Computed values

At the PBEsol level, Mg3SSeTe [P3m1] shows a computed Eg^dir of 1.318 eV.

Measurements on Al2S3 (P61) find a band gap of 4.1 eV. At the LDA level, Al2S3 [R3] shows a computed Eg^dir of 1.789 eV.